Simulation summary

With r²SCAN+rVV10 on rescaled r²SCAN geometries, we obtain for interstitial He in Ru2Al3 (I4/mmm) (under 1 bar of He, if no compound forms) (remark: not checked against measurements) a log₁₀ solubility of He (He/host atomic ratio) at 100 °C of -65.7, a log₁₀ solubility of He (He/host atomic ratio) at 400 °C of -39.4 and a log₁₀ solubility of He (He/host atomic ratio) at 800 °C of -27.2.
Calculations on a He interstitial (He_i) in cubic AlCo (Pm-3m, cubic) (at 1 bar He, assuming no compound formation) with r2SCAN meta-GGA (remark: not checked against measurements; run without spin, though r2SCAN would give the crystal moments) yield a log₁₀ solubility of He (He/host atomic ratio) at 100 °C of -86.3, a log₁₀ solubility of He (He/host atomic ratio) at 400 °C of -50.5 and a log₁₀ solubility of He (He/host atomic ratio) at 800 °C of -34.0.
Calculations on a He interstitial (He_i) in tetragonal Ti2N (P42/mnm, tetragonal) (at 1 bar He, assuming no compound formation) with RPBE on rescaled r²SCAN geometries (remark: not checked against measurements) yield a log₁₀ solubility of He (He/host atomic ratio) at 100 °C of -50.1, a log₁₀ solubility of He (He/host atomic ratio) at 400 °C of -30.3 and a log₁₀ solubility of He (He/host atomic ratio) at 800 °C of -21.1.